Computed values

According to r²SCAN, S on the O site in KPtO6I (space group P312, trigonal) (1 in 18) has a computed widest gap near the Fermi level of 1.900 eV and a computed gap between filled and empty levels of 1.900 eV.